Calculated properties

With r²SCAN, we obtain for a (110)-oriented surface of orthorhombic Au$_4$CuGa$_2$ (#55) (10.9 Å thick film) a surface formation energy of 0.80 J/m^2.
Calculations on a (100)-oriented surface of orthorhombic PbSn$_2$S$_2$Se (#36) (11.3 Å thick film) with r²SCAN (remark: doubtful: it includes the strain energy of another functional's geometry) yield a surface formation energy of 0.06 J/m^2.